Within HSE12s, V<sub>Al</sub><sup>0</sup> (site 2 of 4) in orthorhombic TiCoAl<sub>4</sub> (No. 38) (36-atom cell) is found to have a density of states N(E) averaged over approximately E<sub>F</sub> ± 0.4 eV of 0.388 states/eV per atom.